Computed values

crystal & symmetry & system & measured & functional & remark & result \\
\hline
CaO$_{4}$S & Cm & - & CaO4S (anhydrite, Cmcm): electronic permittivity = 2.5 (polycrystal, at optical frequencies) & DFT-r2SCAN & - & electronic contribution to the dielectric constant from r2SCAN 2.01 \\
O$_{6}$TiW$_{2}$ & P$\bar{1}$ & - & - & r2SCAN+U & - & V/N 11.3 Å^3/atom \\
O$_{4}$Sn$_{2}$Zr & C2/m & - & - & DFT-HSE06 & - & calculated band gap 2.18 eV \\
Fe$_{6}$MoTi$_{2}$ & P3m1 & - & - & DFT-r2SCAN & - & G 96 GPa; modulus of elasticity 240 GPa \\
Mn$_{3}$Mo$_{2}$Si & P6$_{3}$/mmc & - & - & DFT-PBEsol & the magnetic order is undecided & magnetic moment 0.61 μB/atom \\
LaB3O6 & C2/c & - & - & DFT-r2SCAN & - & calculated band gap 5.43 eV \\
BaNaO$_{6}$OsRe(100) surface & F$\bar{4}$3m & - & - & DFT-r2SCAN & - & E$_{surf}$ 1.08 J/m2 \\
CoNaO$_{2}$ & Pna2$_{1}$ & - & - & DFT-HSE06 & - & V/N 13.4 Å^3/atom \\
FeN$_{2}$Ti$_{3}$ & P6$_{3}$/mmc & - & - & DFT-PBEsol & the magnetic order is undecided & largest local moment 1.04 μB; magnetisation μ$_{0M}$ 0.00 T; unsigned degree of spin polarisation at E$_{F}$ 0.00 %; energy change from FM to the most stable non-FM ordering -1 meV per magnetic atom \\
Cu$_{2}$Mg$_{2}$O$_{3}$ & P$\bar{4}$m2 & - & - & DFT-r2SCAN & - & formation enthalpy -1.88 eV per atom \\
FeSbTi & F$\bar{4}$3m & - & - & DFT-r2SCAN & - & theoretical density 6.94 g/cm^3; E$_{hull}$ (compound itself excluded from the hull) 22 meV atom⁻¹; E$_{coh}$ 4.32 eV per atom; density of states at the Fermi level 0.40 per eV per atom \\
Ag3RhHfO5 & Pc & - & - & DFT-r2SCAN & - & formation enthalpy -1.44 eV per atom \\
Mn$_{3}$TiVZr & P6$_{3}$mc & - & - & DFT-r2SCAN & - & B$_{0}$ 69 GPa \\
CaCu5-type Ni$_{5}$Th & - & - & - & DFT-r2SCAN & - & theoretical density 10.60 g/cm^3; E$_{hull}$ (compound itself excluded from the hull) -55 meV atom⁻¹; E$_{coh}$ 5.23 eV per atom; density of states at the Fermi level 0.78 per eV per atom \\
MnNi2Al3 & P-3m1 & (01-12) surface & - & DFT-r2SCAN & - & E$_{surf}$ 1.59 J/m2 \\
Co$_{2}$Mn$_{3}$(01$\bar{1}$8) surface & R$\bar{3}$m & - & - & DFT-r2SCAN & - & E$_{surf}$ 2.42 J/m2 \\
AsPdY & Pnma & - & - & r2SCAN with spin-orbit coupling & - & E$_{inv}$ (r2SCAN, negative for inverted bands) -0.86 eV \\
Cu$_{2}$HfO$_{3}$ & R3c & - & - & DFT-r2SCAN & - & calculated band gap 1.87 eV \\
CoO$_{6}$SnW & P$\bar{3}$1c & - & - & r2SCAN+U+rVV10 & the magnetic order is undecided & largest local moment 2.61 μB; magnetisation μ$_{0M}$ 0.35 T; energy change from FM to the most stable non-FM ordering 0.0 meV per magnetic atom \\
Ca$_{2}$MoNiO$_{6}$ & P2$_{1}$/c & - & - & DFT-r2SCAN & - & formation enthalpy -2.52 eV per atom \\
SrO2 & P-6m2 & wavelength: 589 & - & HSE06 with independent particles & - & absorption coefficient α at λ = 589 nm from the HSE06 band structure 0 per μm; independent-particle optical dielectric constant from the HSE06 band structure 2.76; Abbe number ν$_{d}$ calculated with HSE06 bands 46.7 \\
NiP$_{2}$Se$_{7}$ & P$\bar{1}$ & - & - & r2SCAN+rVV10 & - & largest local moment 0.81 μB; magnetisation μ$_{0M}$ 0.00 T; energy change from FM to the most stable non-FM ordering -1 meV per magnetic atom \\
zinc blende BiGa & - & - & - & r2SCAN+rVV10 & - & magnetic moment 0.00 μB/atom \\
Rb$_3$K(BF$_4$)$_4$ & No. 115 & (001) surface plane, alternative termination & - & DFT-r2SCAN & - & E$_{surf}$ 0.16 J/m2 \\
CCrTi$_{3}$ & P4/nmm & - & - & DFT-r2SCAN & - & theoretical density 5.08 g/cm^3; E$_{hull}$ (compound itself excluded from the hull) 81 meV atom⁻¹; E$_{coh}$ 5.40 eV per atom; density of states at the Fermi level 0.59 per eV per atom \\
Ag$_{3}$Bi$_{3}$GaSc & Cm & - & - & r2SCAN+rVV10 & - & theoretical density 9.16 g/cm^3; E$_{hull}$ (compound itself excluded from the hull) 60 meV atom⁻¹; E$_{coh}$ 3.22 eV per atom; density of states at the Fermi level 0.27 per eV per atom \\
N$_{5}$Nb$_{2}$SrTi & P2$_{1}$/m & - & - & DFT-r2SCAN & - & theoretical density 5.46 g/cm^3; E$_{hull}$ (compound itself excluded from the hull) -25 meV atom⁻¹; density of states at the Fermi level 0.11 per eV per atom \\
HfTa$_{2}$W$_{3}$ & R3m & - & - & DFT-r2SCAN & - & formation enthalpy -0.09 eV per atom \\
Fe$_{2}$NiO$_{6}$Si & Pbca & - & - & r2SCAN+U & - & magnetic moment 0.20 μB/atom \\
Se$_{5}$W & P2$_{1}$ & - & - & r2SCAN+rVV10 & - & formation enthalpy -0.21 eV per atom \\
MnV$_{4}$ & I4/m & double counting: fixed, bands: r2scan, kelvin: 600 & - & r2SCAN+DMFT at 600 K with a fixed double counting, paramagnetic & - & paramagnetic DMFT band gap 0.0 eV; DMFT mass enhancement 1.22; Sommerfeld parameter γ per f.u. in dynamical mean-field theory (DMFT) 15.3 mJ/(mol K²); largest persistent on-site moment along one axis in the paramagnetic DMFT solution 0.18 μB; largest DMFT instantaneous local moment m$_{inst}$ along the spin quantisation axis 1.84 μB \\
Ge$_{4}$STe$_{3}$(10$\bar{1}$1) surface & R3m & - & - & r2SCAN+rVV10 & - & E$_{surf}$ 0.31 J/m2 \\